Calculated properties

[DFT-PBEsol] Pt2RhZn in Cmmm, neutral Pt vacancy, 32-atom cell: D(E) averaged from about 0.4 eV below to about 0.4 eV above EF = 0.791 states/eV per atom
[r2SCAN+rVV10] PtTe2 in P-3m1, Ti substituting for Pt, 11.1% Ti: D(E) averaged from about 0.4 eV below to about 0.4 eV above EF = 0.358 states/eV per atom
[DFT (r2SCAN)] Mg7Sc7P2Se12 in R3, close pair: D(E) averaged from about 0.4 eV below to about 0.4 eV above EF = 0.478 states/eV per atom
[OFR2] Nb2TiZn6 in P6/mmm, neutral H interstitial defect, 27-atom cell: D(E) averaged from about 0.4 eV below to about 0.4 eV above EF = 0.510 states/eV per atom
[SOGGA] Sc2Pd3Sn2 in R3m: D(E) averaged from about 0.4 eV below to about 0.4 eV above EF = 0.593 states/eV per atom
[optPBE-vdW] Al2MoTi3 in Cmmm: D(E) averaged from about 0.4 eV below to about 0.4 eV above EF = 0.652 states/eV per atom
[mBEEF] AgBa2O3 in Immm, Sb replacing Ag, 1 in 5: D(E) averaged from about 0.4 eV below to about 0.4 eV above EF = 0.108 states/eV per atom
[DFT (r2SCAN)] GaSbSn2 in I-42d, In replacing Ga, 1 in 8: D(E) averaged from about 0.4 eV below to about 0.4 eV above EF = 0.069 states/eV per atom
[r2SCAN+SOC] Hf5RhSb2 in I4/mcm: D(E) averaged from about 0.4 eV below to about 0.4 eV above EF = 0.886 states/eV per atom
[mBEEF] BaAg2GaSn in P4/nmm, Mg substituting for Sn, 25% Mg (remark: doubtful): D(E) averaged from about 0.4 eV below to about 0.4 eV above EF = 0.458 states/eV per atom
[TM] BiTeS2O in P4/nmm, neutral Bi vacancy, 40-atom cell: D(E) averaged from about 0.4 eV below to about 0.4 eV above EF = 0.247 states/eV per atom
[DFT-PBEsol] B2C2HfSr in P-3m1: D(E) averaged from about 0.4 eV below to about 0.4 eV above EF = 0.182 states/eV per atom
[MN12-SX] InGaP2 in P4/mmm (remark: doubtful: the k-mesh, or the interpolation on it, may be too coarse): D(E) averaged from about 0.4 eV below to about 0.4 eV above EF = 0.411 states/eV per atom
[r2SCAN+SOC] AgCu7 in Cmmm, neutral Ag on the Cu site (site 3 of 3), 32-atom cell: D(E) averaged from about 0.4 eV below to about 0.4 eV above EF = 0.277 states/eV per atom
[hybrid DFT (HSE06)] Zr2Rh3Si in R-3m, neutral Si-on-Rh antisite, 24-atom cell: D(E) averaged from about 0.4 eV below to about 0.4 eV above EF = 0.497 states/eV per atom
[r2SCAN+SOC] Ag2Pt3 in P1, neutral Pt vacancy (site 2 of 6), 30-atom cell: D(E) averaged from about 0.4 eV below to about 0.4 eV above EF = 0.768 states/eV per atom
[DFT-PBEsol] SrCuTiH6 in F-43m, neutral Cu vacancy, 36-atom cell: D(E) averaged from about 0.4 eV below to about 0.4 eV above EF = 0.590 states/eV per atom, spin polarisation of the electronic states near the Fermi level = 64.57 %, net magnetic moment of the simulation cell (spin only) = 3.255 μB, largest local magnetic moment (spin contribution) = 0.630 μB
[MS-PBEl] Ti4C2SbP in P-6m2, neutral P vacancy, 32-atom cell: D(E) averaged from about 0.4 eV below to about 0.4 eV above EF = 0.512 states/eV per atom
[HSE03+SOC] Al3V5 in C2/m, W replacing vanadium (next to 4 Al and 8 V), 1 in 20: D(E) averaged from about 0.4 eV below to about 0.4 eV above EF = 0.562 states/eV per atom
[hybrid DFT (HSE06)] Al2Ni3PdZr2 in P3m1: D(E) averaged from about 0.4 eV below to about 0.4 eV above EF = 0.472 states/eV per atom
[DFT-PBEsol] Au2Nb3 in I4/mmm, La replacing Nb (next to 5 Au and 9 Nb), 1 in 15: D(E) averaged from about 0.4 eV below to about 0.4 eV above EF = 0.693 states/eV per atom
[DFT-PBEsol] Ag8Al3 in C2/m, neutral Al vacancy (next to 12 Ag), 33-atom cell: D(E) averaged from about 0.4 eV below to about 0.4 eV above EF = 0.283 states/eV per atom
[vdW-DF2] ordered Zr0.25Ti0.75N in Pmmm, Hf replacing Ti (site 1 of 2), 1 in 12: D(E) averaged from about 0.4 eV below to about 0.4 eV above EF = 0.420 states/eV per atom
[DFT-PBEsol] Hf2Se4Te2Ti, nanosheet (remark: doubtful): D(E) averaged from about 0.4 eV below to about 0.4 eV above EF = 0.285 states/eV per atom
[DFT (r2SCAN)] AlMoV6 in Amm2, Ni replacing Al, 1 in 4: D(E) averaged from about 0.4 eV below to about 0.4 eV above EF = 1.081 states/eV per atom
[DFT-PBEsol] NiRuScSi2 in I-4m2, neutral Si on the Ni site, 25-atom cell: D(E) averaged from about 0.4 eV below to about 0.4 eV above EF = 0.511 states/eV per atom
[WC] GaIn3Rh3 in R-3m, Ag replacing In, 8.33% Ag: D(E) averaged from about 0.4 eV below to about 0.4 eV above EF = 0.485 states/eV per atom
[r2SCAN-L] Hf6TiC7 in R-3m, neutral C interstitial, 42-atom cell: D(E) averaged from about 0.4 eV below to about 0.4 eV above EF = 0.162 states/eV per atom
[DFT (r2SCAN)] La2Rh3CuGa4 in P-4m2, In substituting for Ga (site 2 of 3), 1 in 16: D(E) averaged from about 0.4 eV below to about 0.4 eV above EF = 0.652 states/eV per atom
[WC] Nb in Im-3m: D(E) averaged from about 0.4 eV below to about 0.4 eV above EF = 1.447 states/eV per atom
[DFT (LDA)] S7Sc5 in C2/m: D(E) averaged from about 0.4 eV below to about 0.4 eV above EF = 0.271 states/eV per atom
[rev-vdW-DF2] CGaTa2 MAX phase in P6_3/mmc, As replacing Ga, 1 in 8: D(E) averaged from about 0.4 eV below to about 0.4 eV above EF = 0.396 states/eV per atom